Q: What does r2SCAN give for a N_O-Hᵢ pair in hafnon (HfSiO₄) (charge 0, C1 symmetry, local vibrational mode: the 3rd highest of 3, a bend or wag of H across its bond to N, in a phonon gap) (remark: its lab check passed, but had no case like this)?
A: The change in harmonic vibrational frequency on ¹⁵N labelling of the ¹⁴N atom of the defect is -2.7 cm^-1.

Task: estimate the HSE06 ΔSCF on r²SCAN+rVV10 geometries result for a surface Zr atom (bonded to 6 O, and to O of the adsorbate; 1.7 Å below the adsorbate-free surface's top heavy atom) beside reacted CF3COOH (split into C2F3O2 (on Zr) and H (on O)) on hydroxylated monoclinic ZrO₂ (-111) facet with 4.5 μ-OH groups per nm² (coverage 0.75 × 10¹⁴ cm⁻²) (remark: its lab check passed, but had no case like this; other products may be lower; less sure for a transition metal in a compound).
Answer: Zr 3d5/2 chemical shift referenced to the substrate's own Zr 3d5/2 line 0.22 eV

Q: What does r²SCAN+rVV10 give for Mn5/Cu(111) (unreacted on the surface) (remark: this method missed its lab check)?
A: The energy of the heaped or upright form less the flat-lying form is 0.73 eV.

Q: What does transition-state theory on rev-vdW-DF2//r²SCAN+rVV10 give for tricarbonyl(cycloheptatriene)molybdenum adsorbed on a full inhibitor layer of bis(dimethylamino)dimethylsilane (bound by SiMe2(NMe2)2 + H* → SiC4H12N* + C2H7N; 1.8 per nm²), less one molecule per cell, on amorphous Al₂O₃ film surface with an areal OH density of 7.2/nm² (A = 1.11 nm², P = 10 Pa) (remark: not checked against measurements; one patch of a glass that a learned potential made; the slab has a lower form; with estimated vibrations)?
A: The log10(θ) at adsorption-desorption equilibrium for the intact molecule, 250 °C, reactions ignored is -7.1.

Q: What does r2SCAN give for O segregated to the Rh(111)/Ru(0001) coherent interface (lowest-energy site, 1 solute atom per 0.75 nm², 1:1 coincidence of surface unit cells, 0° in-plane rotation, Ru strained by -0.6% and -0.6%) (remark: an idealized interface, with no sites tried inside the Ru)?
A: The distance between the oxygen solute and its closest rhodium neighbor is 1.91 Å, the net Bader charge of the O solute is -0.88 e and the Voronoi cell volume of the O solute is 10.3 Å3.

Q: What does HSE06 give for O-vacancy defect near the interface of an amorphous Al₂O₃ film on amorphous InGaZnO₄ (interface 2, depth 0.7 Å into a-InGaZnO₄, CN(Al) = 1, CN(Ga) = 1, CN(In) = 1) (remark: one site in one model; shallow levels aren't counted; a lower structure may be missing)?
A: The stable charge state q for any EF in the a-InGaZnO₄ gap is 2 e.

Q: What does CCSD(T)//PBE0-D3(BJ) give for the gas-phase reaction Al(N(CH3)2)2(CH3O) → Al(N(CH3)2)2 + CH3O (remark: not checked against measurements)?
A: The ΔH_298K of reaction is 482.8 kJ mol⁻¹.

Q: What does PBEsol on r²SCAN geometries give for an extra Na atom in hydrogenated amorphous silicon carbide (SiC:H) with 42% H (Fermi energy at midgap) (remark: not checked against measurements; the glass is a bond-switching model)?
A: The lowest-energy charge state is 1 e.

Q: What does r²SCAN on HSE06 geometries give for a Fᵢ-Fᵢ pair in monoclinic InGaZnO₄ (P2/m) (Ga and Zn ordered in rows, charge -1, spin 1/2, about Cs symmetry, nucleus: Zn with 6 O at 2.00 to 2.29 Å, 2.24 Å from the atom with the most spin) (remark: this charge is never the stable one; the sign means little, as η is near 1)?
A: The ⁶⁷Zn electric quadrupole coupling e²qQ/h is -9.53 MHz.

Q: What does ωB97M-V//ωB97X-D3(BJ) give for the gas-phase dissociation Rh(C5Me5)(CO)2⁺ → Rh(CO)2⁺ + C5Me5 (remark: not checked against measurements; a ground state's spin is unsure)?
A: The E_diss at 0 K is 4.80 eV.

Task: estimate the ωB97M-V//ωB97X-D3(BJ) result for the Ti⁻ + SH dissociation channel of gaseous Ti(SH)⁻ (remark: not checked against measurements).
Answer: E_diss at 0 K 4.12 eV

Q: What does ωB97M-V//ωB97X-D3(BJ) give for the product complex of the gas-phase oxygen transfer WO2Cl2 + CO → WOCl2 + CO2 (calculated as a singlet) (remark: not checked against measurements; strong spin-orbit coupling is left out)?
A: The ΔH(298 K) relative to separated reactants is 77.4 kJ mol⁻¹.

Q: What does rev-vdW-DF2//r²SCAN+rVV10 give for the reaction OH* + HexSH → C6H13S* + H2O (HexSH = hexanethiol) on amorphous SiO₂ film surface with an areal OH density of 4.1/nm² (supercell area of 1.45 nm²) (remark: not checked against measurements; one patch of a glass that a learned potential made; the slab has a lower form)?
A: The ΔEr for forming the adsorbed products from the non-interacting reactants is -0.05 eV, the reaction energy including product desorption, relative to the separated reactants is 0.29 eV, the overall reaction energy, separated reactants to separated products (annealed surface) is 0.17 eV and the reaction energy for desorption of the gaseous product is 0.35 eV.

Q: What does r2SCAN give for an O atom (bonded to 3 In and 1 Zn; 2.64 Å from the defect) at interstitial H (charge -1; as H on metal; nearest metals In at 2.0 Å, In at 2.0 Å, In at 2.3 Å, Zn at 3.0 Å and Zn at 3.0 Å) in amorphous In-Ga-Zn oxide (In:Ga:Zn = 4:2:3) (remark: not checked against measurements; a learned potential made the glass; usually not the lowest form at this charge; includes a lasting rearrangement of the glass; without the cell's charged background, about 0.2 eV higher per unit of positive charge; with the core hole its sign may differ)?
A: The O 1s BE shift (initial state only) vs. mean O BE of the defect-free film is 0.21 eV and the initial-state O 1s core-level binding energy shift relative to the same atom in the defect-free structure is 0.18 eV.

Task: estimate the HSE06 on r²SCAN geometries result for SnO₂:F (P42/mnm, 1.56% of O sites, [F] = 8.6×10²⁰ cm⁻³) (periodically repeated neutral dopants, lattice constants fixed at the undoped r2SCAN values, no SOC) (remark: this method missed its lab check).
Answer: calculated doping-induced band gap change between the host-like band edges -0.132 eV

Q: What does harmonic transition-state theory on r²SCAN+rVV10//rev-vdW-DF2 give for C4* (star) → CCC* + C* on NbSi₂(10-12) (Si-terminated) (star-C4: three bare carbon atoms around a fourth) (remark: the same calculation in rev-vdW-DF2 missed its lab check on barriers; the surface itself rearranges)?
A: The log10(k1/s⁻¹), forward step, T = 200 °C is 3.3, the log10(k1/s⁻¹), forward step, T = 300 °C is 5.0 and the log10(k1/s⁻¹), forward step, T = 400 °C is 6.3.

Task: estimate the r²SCAN+rVV10//rev-vdW-DF2 result for the reaction AlBr3* → AlBr2* + Br* on Al-terminated Al3Ti(110) (remark: the same calculation in rev-vdW-DF2 missed its lab check).
Answer: activation energy (Ea) relative to the adsorbed reactant state 0.12 eV and apparent activation energy relative to the gas-phase reactant -2.15 eV

Q: What does HSE06 (partly with r²SCAN force constants) + T-matrix and Boltzmann transport give for Te_C in 4H-SiC (4H structure, k site of the C sublattice, defect charge +2, 1e20 defects per cm³, phonon-carrier scattering excluded, isotropic average) (remark: the same calculation in r2SCAN missed its lab check on dopants that give free carriers; from a small supercell, whose images affect the defect strongly)?
A: The κL (300 K, defect mass perturbation only) is 158 W m-1 K-1.

Q: What does HSE06-D3(BJ)//r²SCAN+rVV10 give for the reaction O-H* + AlMe3 → O-AlMe2* + CH4 (AlMe3 = trimethylaluminium) on amorphous HfO2 with 6.7 OH per nm² (1.19 nm² cell) (remark: not checked against measurements; one patch of a glass that a learned potential made)?
A: The ΔEr for forming the adsorbed products from the non-interacting reactants is -3.51 eV, the reaction energy including product desorption, relative to the separated reactants is -3.24 eV and the reaction energy for desorption of the gaseous product is 0.27 eV.

Q: What does PBE0-D3(BJ)/SMD//B3LYP-D4 with no outer waters give for the aqueous conversion of [Fe(OH)3(H2O)3] (distorted octahedral, sextet) to [Fe(OH)3(H2O)2] (trigonal bipyramidal, sextet) (H₂O(l) used to balance the equation) (remark: not checked against measurements)?
A: The standard Gibbs free energy change at 25 °C is -15.7 kJ mol⁻¹.

Q: What does r2SCAN give for an O atom (bonded to 3 In and 1 Ga; 3.78 Å from the defect) at interstitial H (charge -1; as H on metal; nearest metals In at 1.8 Å, In at 2.1 Å, Ga at 2.9 Å, In at 3.0 Å and Ga at 3.4 Å) in non-crystalline In–Ga–Zn oxide with [In]:[Ga]:[Zn] = 2:3:1 (remark: such values missed their lab check; a learned potential made the glass; usually not the lowest form at this charge)?
A: The ¹⁷O C_Q is -2.44 MHz and the ηQ is 0.80.

Task: estimate the r2SCAN result for an O atom (bonded to 1 In and 2 Ga; 2.60 Å from the defect) at interstitial H (charge +1; as a hydroxyl; nearest metals Ga at 2.5 Å, Ga at 2.6 Å, In at 2.7 Å, In at 2.8 Å and In at 2.9 Å) in amorphous In-Ga oxide (In:Ga = 2:1) (remark: not checked against measurements; a learned potential made the glass; without the cell's charged background, about 0.2 eV higher per unit of positive charge; with the core hole its sign may differ).
Answer: O 1s BE shift (initial state only) vs. mean O BE of the defect-free film 0.11 eV and initial-state O 1s core-level binding energy shift relative to the same atom in the defect-free structure -0.10 eV

Q: What does HSE06 give for Fe_Se in free-standing monolayer 2H-WSe₂ (remark: such values missed their lab check)?
A: The ε(0/+1) − Ev is 0.68 eV, the Ec − ε(0/+1) is 1.40 eV, the absolute (+1/0) transition level (vacuum level = 0) is -4.80 eV, the ε(-1/0) − Ev is 1.66 eV, the Ec − ε(-1/0) is 0.41 eV and the absolute (0/-1) transition level (vacuum level = 0) is -3.81 eV.

Task: estimate the PBEsol ΔSCF on r²SCAN geometries result for Se on Si's site next to Sn on Si's site in diamond cubic Si (Fd-3m) (charge 0, atom: Si with 3 Si at 2.32 to 2.34 Å and 1 Se at 2.53 Å, 2.5 Å from the defect) (remark: such values missed their lab check; one k-point can split like atoms by about 0.3 eV; the frozen core may make Si's shifts 10 to 20% too large; less sure, as charge may have moved towards the hole).
Answer: EB(Si 2p) − EB(Si 2p, perfect crystal) 0.03 eV

Q: What does HSE06 on r²SCAN geometries give for a Ga atom (bonded to 5 O at 1.87 to 1.99 Å) in a-InGaO (In:Ga = 1:5) (no defects, quench #2) (remark: such values missed their lab check; a learned potential made the glass)?
A: The NQCC C_Q for Ga-71 is 17.1 MHz.

Q: What does r²SCAN+rVV10//rev-vdW-DF2 give for the loss of one I atom from adsorbed Al(CH₂CHCH₂)I to the Al/Ni-terminated NiAl(110) surface, leaving Al(CH₂CHCH₂)* and I* (remark: this method puts whole depositions too far uphill)?
A: The energy of reaction with all species adsorbed separately is -0.10 eV.

Task: estimate the HSE06 result for O interstitial in an amorphous Ga-Zn mixed oxide (Ga:Zn = 5:1 by moles of metal) (at a site where it rests at charge 0 as a peroxide ion, with O bonded to Ga at 1.90 Å, and O bonded to Ga at 1.92 Å, Ga at 2.01 Å) (remark: a learned potential made the glass; not checked against measurements, and a related check on crystals missed; the RPA puts such levels lower in energy; one site in one model).
Answer: Ec − ε(-2/0) 1.61 eV

Task: estimate the rev-vdW-DF2//r²SCAN+rVV10 result for the reaction RuO4 → RuO3* + O* at a full inhibitor layer of 1,3-dimethylimidazol-2-ylidene (bound by IMe → C5H7N2* + ½ H2; 3.4 per nm²), less one molecule per cell, on clean TiN (100) facet (supercell area of 1.78 nm²) (remark: not checked against measurements; from a constrained structure, not a true saddle; its electronic state is in doubt; other bonds change too).
Answer: ΔETS (vs. separated reactants) -6.49 eV and shift of the transition-state energy by the inhibitor, inhibited less uninhibited surface, each at its best site -0.87 eV

Task: estimate the r²SCAN ΔSCF result for Mg_Ge in α-quartz GeO₂ (P3₁21) (charge -2, atom: O with 1 Ge at 1.69 Å and 1 Mg at 1.93 Å, 1.9 Å from the defect) (remark: such values missed their lab check).
Answer: EB(O 1s) − EB(O 1s, perfect crystal) -3.16 eV, O 1s initial-state CLS vs. defect-free bulk -3.17 eV and screening contribution to the O 1s binding-energy shift with respect to the pristine crystal 0.01 eV

Task: estimate the optB88-vdW//rev-vdW-DF2 result for the reaction Ir(MeCp)(cod)* + O* → Ir(cyclo[CCH2CH2CHCHCH2CH2CH])(MeCp)* + OH* on Ir(111) (cod: 1,5-cyclooctadiene) (remark: the same calculation in rev-vdW-DF2 missed its lab check; a lower path, on which other bonds change too, may exist).
Answer: energy barrier measured from the isolated adsorbed reactants 1.07 eV

Task: estimate the harmonic transition-state theory on rev-vdW-DF2 result for the bond scission of adsorbed CH₂CH₂CHC that gives CHCH₂CHC* and H* on rhodium (211) (remark: this method missed its lab check on barriers).
Answer: log10(k1/s⁻¹), forward step, T = 200 °C 9.3, log10(k1/s⁻¹), forward step, T = 300 °C 10.0, log10(k1/s⁻¹), forward step, T = 400 °C 10.4 and log₁₀(k_−1/s⁻¹), reverse step, per site with θ = 1 for each reacting adsorbate, T = 300 °C 7.5

Task: estimate the rev-vdW-DF2//r²SCAN+rVV10 result for the removal of one surface atom as GeCl2(g) on HCl-adsorbed Ge(100) (θ = 4.7 HCl/nm², clean starting surface: p(2×2), buckled dimers) (cell area 1.28 nm²) (remark: not checked against measurements; a rebuilt layer, which a real surface needn't reach; an upper bound).
Answer: E_rem, lowest value among the sites found, any ligands sourced from the surface 1.72 eV